crystal; space group; case; theory; computed E_gap [eV]
tetragonal intermetallic Pd5ZnBi; P4/mmm; +1% biaxial strain in the (001) plane; PBEsol; 0.00